{"compound": "gas-phase dissociation MoCpH2 → MoCpH + H", "method": "CCSD(T)//ωB97X-D3(BJ)", "remark": "not checked against measurements; a ground state's spin is unsure", "bond dissociation energy at 0 K [eV]": 2.74}
{"compound": "gas-phase dissociation OsMe2 → OsMe + CH3", "method": "r2SCAN-D4//ωB97X-D3(BJ)", "remark": "not checked against measurements", "bond dissociation energy at 0 K [eV]": 2.71}
{"compound": "dissociation of CFBrI into CBrI and F in the gas phase", "method": "B2GP-PLYP-D3(BJ)//ωB97X-D3(BJ)", "remark": "not checked against measurements", "bond dissociation energy at 0 K [eV]": 4.27}
{"compound": "gas-phase dissociation Nb(OEt) → Nb + OEt", "method": "CCSD(T)//ωB97X-D3(BJ)", "remark": "not checked against measurements; a structure keeps a stray imaginary mode", "bond dissociation energy at 0 K [eV]": 4.32}
{"compound": "dissociation of gaseous B(SiCl3)Cl2 into BCl2 and SiCl3", "method": "B2GP-PLYP-D3(BJ)//ωB97X-D3(BJ)", "remark": "not checked against measurements", "bond dissociation energy at 0 K [eV]": 3.70}
{"compound": "gas-phase dissociation GaMe(O2CH) → Ga(O2CH) + CH3", "method": "B2GP-PLYP-D3(BJ)//ωB97X-D3(BJ)", "remark": "not checked against measurements", "bond dissociation energy at 0 K [eV]": 1.02}
{"compound": "gas-phase dissociation GaMe3(PH3) → GaMe2(PH3) + CH3", "method": "B2GP-PLYP-D3(BJ)//ωB97X-D3(BJ)", "remark": "not checked against measurements", "bond dissociation energy at 0 K [eV]": 3.20}
{"compound": "the gas-phase dissociation SiCl3(acac) → SiCl2(acac) + Cl", "system": "acac: acetylacetonato", "method": "PBE0-D3(BJ)//ωB97X-D3(BJ)", "remark": "not checked against measurements", "bond dissociation energy at 0 K [eV]": 2.84}
{"compound": "gas-phase dissociation FeCp(OH) → Fe(OH) + Cp", "method": "B2GP-PLYP-D3(BJ)//ωB97X-D3(BJ)", "remark": "not checked against measurements; a ground state's spin is unsure", "bond dissociation energy at 0 K [eV]": 3.61}
{"compound": "gas-phase dissociation HfF4(NCMe) → HfF3(NCMe) + F", "system": "NCMe: acetonitrile", "method": "r2SCAN-D4//ωB97X-D3(BJ)", "remark": "not checked against measurements", "bond dissociation energy at 0 K [eV]": 6.32}
{"compound": "gas-phase dissociation TaCl4(NHMe) → TaCl3(NHMe) + Cl", "method": "ωB97M-V//ωB97X-D3(BJ)", "remark": "not checked against measurements", "bond dissociation energy at 0 K [eV]": 3.78}
{"compound": "the gas-phase dissociation HiPr-fmd → CH3CHNHCHNCH(CH3)2 + CH3", "system": "parent molecule: N,N'-diisopropylformamidine", "method": "PBE0-D3(BJ)//ωB97X-D3(BJ)", "remark": "not checked against measurements", "bond dissociation energy at 0 K [eV]": 3.31}
{"compound": "gas-phase dissociation IrCp(C2H4) → IrCp + C2H4", "method": "B2GP-PLYP-D3(BJ)//ωB97X-D3(BJ)", "remark": "not checked against measurements", "bond dissociation energy at 0 K [eV]": 3.12}
{"compound": "gas-phase dissociation InMe(O2CH) → In(O2CH) + CH3", "method": "r2SCAN-D4//ωB97X-D3(BJ)", "remark": "not checked against measurements", "bond dissociation energy at 0 K [eV]": 0.72}
{"compound": "the gas-phase dissociation Mo(cod) → Mo + cod", "system": "cod: 1,5-cyclooctadiene", "method": "r2SCAN-D4//ωB97X-D3(BJ)", "remark": "not checked against measurements", "bond dissociation energy at 0 K [eV]": 1.79}
{"compound": "the gas-phase dissociation Et2S → CH3CHSCH2CH3 + H", "system": "parent molecule: diethyl sulfide", "method": "r2SCAN-D4//ωB97X-D3(BJ)", "remark": "not checked against measurements", "bond dissociation energy at 0 K [eV]": 3.65}
{"compound": "C + H dissociation channel of the isolated CH molecule", "method": "PBE0-D3(BJ)//ωB97X-D3(BJ)", "remark": "not checked against measurements", "bond dissociation energy at 0 K [eV]": 3.41}
{"compound": "gas-phase dissociation BCl3(PMe3) → BCl3 + PMe3", "method": "ωB97M-V//ωB97X-D3(BJ)", "remark": "not checked against measurements", "bond dissociation energy at 0 K [eV]": 1.25}
{"compound": "gas-phase dissociation TaF5(OMe2) → TaF4(OMe2) + F", "method": "B2GP-PLYP-D3(BJ)//ωB97X-D3(BJ)", "remark": "not checked against measurements", "bond dissociation energy at 0 K [eV]": 6.36}
{"compound": "the gas-phase dissociation La(tBu)Cl2 → La(tBu)Cl + Cl", "method": "PBE0-D3(BJ)//ωB97X-D3(BJ)", "remark": "not checked against measurements", "bond dissociation energy at 0 K [eV]": 5.31}
{"compound": "dissociation of AsH2(NH2) into AsH(NH2) and H in the gas phase", "method": "B2GP-PLYP-D3(BJ)//ωB97X-D3(BJ)", "remark": "not checked against measurements", "bond dissociation energy at 0 K [eV]": 2.80}
{"compound": "gas-phase dissociation BMe2 → BMe + CH3", "method": "r2SCAN-D4//ωB97X-D3(BJ)", "remark": "not checked against measurements", "bond dissociation energy at 0 K [eV]": 3.43}
{"compound": "gas-phase dissociation AlCl3(py) → AlCl3 + pyridine", "system": "py: pyridine", "method": "ωB97M-V//ωB97X-D3(BJ)", "remark": "not checked against measurements", "bond dissociation energy at 0 K [eV]": 1.74}
{"compound": "gas-phase dissociation Cu(NMe2) → Cu + NMe2", "method": "ωB97M-V//ωB97X-D3(BJ)", "remark": "not checked against measurements", "bond dissociation energy at 0 K [eV]": 1.86}
{"compound": "W + O dissociation channel of the isolated WO molecule", "method": "CCSD(T)//ωB97X-D3(BJ)", "remark": "not checked against measurements; some of this molecule's thresholds have a large triples correction; includes a large, rough spin-orbit shift; a ground state's spin is unsure", "bond dissociation energy at 0 K [eV]": 7.41}
{"compound": "the gas-phase dissociation BH2(OEt) → BH(OEt) + H", "method": "r2SCAN-D4//ωB97X-D3(BJ)", "remark": "not checked against measurements", "bond dissociation energy at 0 K [eV]": 4.21}
{"compound": "gas-phase dissociation Ru(allyl)Br(CO) → RuBr(CO) + allyl", "method": "r2SCAN-D4//ωB97X-D3(BJ)", "remark": "not checked against measurements; a ground state's spin is unsure", "bond dissociation energy at 0 K [eV]": 3.35}
{"compound": "gas-phase dissociation AlMe2(NH3) → AlMe(NH3) + CH3", "method": "r2SCAN-D4//ωB97X-D3(BJ)", "remark": "not checked against measurements", "bond dissociation energy at 0 K [eV]": 2.40}
{"compound": "dissociation of IrOCl2 into IrCl2 and O in the gas phase", "method": "ωB97M-V//ωB97X-D3(BJ)", "remark": "not checked against measurements", "bond dissociation energy at 0 K [eV]": 3.99}
{"compound": "gas-phase dissociation Si(nBu)Cl2 → Si(nBu)Cl + Cl", "method": "r2SCAN-D4//ωB97X-D3(BJ)", "remark": "not checked against measurements", "bond dissociation energy at 0 K [eV]": 3.67}
{"compound": "gas-phase dissociation Al(CH2SiMe3)Cl2 → AlCl2 + CH2SiMe3", "method": "PBE0-D3(BJ)//ωB97X-D3(BJ)", "remark": "not checked against measurements", "bond dissociation energy at 0 K [eV]": 3.54}
{"compound": "gas-phase dissociation Ru(C2Me2)(CO)4 → Ru(C2Me2)(CO)3 + CO", "system": "C2Me2: 2-butyne", "method": "r2SCAN-D4//ωB97X-D3(BJ)", "remark": "not checked against measurements", "bond dissociation energy at 0 K [eV]": 0.95}